DFT results

Crystal  Symmetry  System  Theory  Result  experiment
GePbCSn  R3m  -  LDA  elastic constant C13 35.82 GPa; elastic constant C33 147.6 GPa; elastic constant C44 36.23 GPa; Poisson's ratio (Hill average) 0.274  -
Ag$_{2}$Cl  P-3m1  -  PBE  elastic constant C13 49.51 GPa; elastic constant C33 127.2 GPa; elastic constant C44 10.46 GPa; Poisson's ratio (Hill average) 0.392; longitudinal speed of sound in a polycrystal 3.155 km/s; transverse speed of sound in a polycrystal 1.331 km/s  -
Mg5S4Se  I4/mmm  -  LDA  elastic constant C13 41.48 GPa; elastic constant C33 158.3 GPa; elastic constant C44 53.92 GPa; Poisson's ratio (Hill average) 0.219; longitudinal speed of sound in a polycrystal 7.029 km/s; transverse speed of sound in a polycrystal 4.218 km/s  -
Al$_{2}$PAs  R3m  -  WC  elastic constant C13 40.33 GPa; elastic constant C33 149.8 GPa; elastic constant C44 37.10 GPa; Poisson's ratio (Hill average) 0.269; Vickers hardness (empirical estimate) 6.356 GPa; longitudinal speed of sound in a polycrystal 6.645 km/s  -
CsLiS  P6$_{3}$/mmc  -  PBE  elastic constant C13 11.03 GPa; elastic constant C33 47.23 GPa; elastic constant C44 14.00 GPa; Poisson's ratio (Hill average) 0.224; longitudinal speed of sound in a polycrystal 3.650 km/s; transverse speed of sound in a polycrystal 2.177 km/s  -
Hf$_{3}$PtS$_{8}$  R-3m  -  PBE  elastic constant C13 18.46 GPa; elastic constant C33 73.80 GPa; elastic constant C44 18.82 GPa; Poisson's ratio (Hill average) 0.246; longitudinal speed of sound in a polycrystal 3.505 km/s; transverse speed of sound in a polycrystal 2.035 km/s  -
NbC  P-6m2  -  PBEsol  elastic constant C13 145.6 GPa; elastic constant C33 719.6 GPa; elastic constant C44 46.07 GPa; Poisson's ratio (Hill average) 0.337; longitudinal speed of sound in a polycrystal 7.465 km/s; transverse speed of sound in a polycrystal 3.705 km/s  NbC (fcc, Fm-3m): Poisson's ratio = 0.21
RbMgBi  P4/nmm  using the KMgBi cell parameters  r²SCAN  elastic constant C13 19.07 GPa; elastic constant C33 45.29 GPa; elastic constant C44 6.93 GPa; Poisson's ratio (Hill average) 0.304; longitudinal speed of sound in a polycrystal 2.974 km/s; transverse speed of sound in a polycrystal 1.580 km/s  -
Al$_{2}$TeSe  P3m1  -  rev-vdW-DF2  elastic constant C13 9.85 GPa; elastic constant C33 31.16 GPa; elastic constant C44 8.66 GPa; Poisson's ratio (Hill average) 0.247  -
MgZn5Se3Te3  P3m1  -  PBEsol  elastic constant C13 31.35 GPa; elastic constant C33 100.3 GPa; elastic constant C44 17.06 GPa; Poisson's ratio (Hill average) 0.319; longitudinal speed of sound in a polycrystal 3.972 km/s; transverse speed of sound in a polycrystal 2.050 km/s  -
CoAgSn2  P-3m1  -  PBE  elastic constant C13 56.63 GPa; elastic constant C33 130.2 GPa; elastic constant C44 41.24 GPa; Poisson's ratio (Hill average) 0.322; longitudinal speed of sound in a polycrystal 3.853 km/s; transverse speed of sound in a polycrystal 1.974 km/s  -
B2NP  P-6m2  -  rev-vdW-DF2  elastic constant C13 3.03 GPa; elastic constant C33 34.58 GPa; elastic constant C44 10.57 GPa  -